{"formula": "SrThCl6", "sg": "R-3", "xc": "PBEsol", "remark": "without LO-TO splitting", "highest zone-center phonon frequency [cm⁻¹]": 302}
{"formula": "BaCdAl2Si", "sg": "Imm2", "xc": "HSEsol+SOC", "calculated band gap [eV]": 0.00}